{"compound": "Au2GaSn", "space_group": "P-6m2, no. 187", "method": "r²SCAN", "net magnetization [Bohr magnetons per atom]": 0.00}
{"compound": "MgMnTc2O6", "space_group": "R3, no. 146", "method": "r²SCAN+U", "net magnetization [Bohr magnetons per atom]": 0.50}
{"compound": "CaHg2", "space_group": "P6/mmm, no. 191", "method": "r²SCAN", "shear modulus μ [GPa]": 20, "elastic modulus (E) [GPa]": 53}
{"compound": "K2VBr4", "space_group": "Cmmm, no. 65", "method": "r²SCAN+U", "remark": "the magnetic order is undecided", "net magnetization [Bohr magnetons per atom]": 0.43}